cubic CdO2 in Pa-3; r²SCAN+D4; V/N: 12.4 A^3/atom
AlTi₂C in R3̄m, -1.5% biaxial strain in the (11-20) plane; hybrid DFT (HSE06); min. optical phonon freq. at Γ (imag. as negative): 192.6 cm-1
YBaSe₂F in P4/mmm, -3% biaxial strain in the (001) plane; QSGW; computed direct band gap: 3.547 eV
ZnTiMg in P4/nmm; r²SCAN+SOC; E_f: -0.11 eV/atom